Calculated properties

Within r²SCAN, BaAu<sub>2</sub>O<sub>4</sub> in I4<sub>1</sub>/a, #88 (T/K = 600) is found to have a lattice thermal conductivity along the a axis within a single 100 nm grain of 3.6 W/mK, a lattice contribution to the thermal conductivity along b within one grain of size 100 nm of 3.6 W/mK and a lattice thermal conductivity along the c axis within a single 100 nm grain of 4.3 W/mK.
calcium titanium silicate in C2/c, #15 (T/K = 300) was studied in r²SCAN, where its lattice thermal conductivity along the a axis within a single 100 nm grain equals 3.0 W/mK, its lattice contribution to the thermal conductivity along b within one grain of size 100 nm equals 2.9 W/mK and its lattice thermal conductivity along the c axis within a single 100 nm grain equals 3.4 W/mK.
Ca<sub>2</sub>BiNbO<sub>6</sub> in Cmc2<sub>1</sub>, #36 (T/K = 300) was studied in r²SCAN, where its lattice thermal conductivity along the a axis within a single 100 nm grain equals 1.1 W/mK, its lattice contribution to the thermal conductivity along b within one grain of size 100 nm equals 0.82 W/mK and its lattice thermal conductivity along the c axis within a single 100 nm grain equals 1.4 W/mK.
Mg<sub>2</sub>AlO<sub>2</sub>(BO<sub>3</sub>) in Pbam, #55 (T/K = 600) was studied in r²SCAN, where its lattice thermal conductivity along the a axis within a single 100 nm grain equals 6.9 W/mK, its lattice contribution to the thermal conductivity along b within one grain of size 100 nm equals 5.2 W/mK and its lattice thermal conductivity along the c axis within a single 100 nm grain equals 12 W/mK.
Within r²SCAN, RbLiZn2O3 in P42/mnm (at 300 K) is found to have a lattice thermal conductivity along the a axis within a single 100 nm grain of 1.8 W/mK, a lattice contribution to the thermal conductivity along b within one grain of size 100 nm of 1.8 W/mK and a lattice thermal conductivity along the c axis within a single 100 nm grain of 4.7 W/mK.
Within r²SCAN, Y<sub>2</sub>HfO<sub>5</sub> in Cmcm, #63 (T/K = 600) is found to have a lattice thermal conductivity along the a axis within a single 100 nm grain of 4.2 W/mK, a lattice contribution to the thermal conductivity along b within one grain of size 100 nm of 2.7 W/mK and a lattice thermal conductivity along the c axis within a single 100 nm grain of 3.9 W/mK.
Si(SO<sub>4</sub>)<sub>2</sub> in C2/m, #12 (T/K = 300) was studied in r2SCAN+rVV10, where its lattice thermal conductivity along the a axis within a single 100 nm grain equals 1.2 W/mK, its lattice contribution to the thermal conductivity along b within one grain of size 100 nm equals 0.65 W/mK and its lattice thermal conductivity along the c axis within a single 100 nm grain equals 15 W/mK.
Al2SeS2 in C2/m (at 300 K) was studied in r2SCAN+rVV10, where its lattice thermal conductivity along the a axis within a single 100 nm grain equals 0.37 W/mK, its lattice contribution to the thermal conductivity along b within one grain of size 100 nm equals 7.5 W/mK and its lattice thermal conductivity along the c axis within a single 100 nm grain equals 2.8 W/mK.
AgNiF<sub>6</sub> in P2<sub>1</sub>/c, #14 (T/K = 600) was studied in r2SCAN+U, where its lattice thermal conductivity along the a axis within a single 100 nm grain equals 3.0 W/mK, its lattice contribution to the thermal conductivity along b within one grain of size 100 nm equals 3.4 W/mK and its lattice thermal conductivity along the c axis within a single 100 nm grain equals 2.9 W/mK.
Within r2SCAN+U, CoNbO<sub>4</sub> in C2/m, #12 (T/K = 300) is found to have a lattice thermal conductivity along the a axis within a single 100 nm grain of 11 W/mK, a lattice contribution to the thermal conductivity along b within one grain of size 100 nm of 18 W/mK and a lattice thermal conductivity along the c axis within a single 100 nm grain of 12 W/mK.
MgCo<sub>2</sub>(PO<sub>4</sub>)<sub>2</sub> in P2<sub>1</sub>/c, #14 (T/K = 300) was studied in r2SCAN+U, where its lattice thermal conductivity along the a axis within a single 100 nm grain equals 4.4 W/mK, its lattice contribution to the thermal conductivity along b within one grain of size 100 nm equals 2.8 W/mK and its lattice thermal conductivity along the c axis within a single 100 nm grain equals 4.0 W/mK.
Within r2SCAN+rVV10, BaLa<sub>2</sub>Se<sub>4</sub> in I-42d, #122 (T/K = 300) is found to have a lattice thermal conductivity along the a axis within a single 100 nm grain of 1.2 W/mK, a lattice contribution to the thermal conductivity along b within one grain of size 100 nm of 1.2 W/mK and a lattice thermal conductivity along the c axis within a single 100 nm grain of 1.3 W/mK.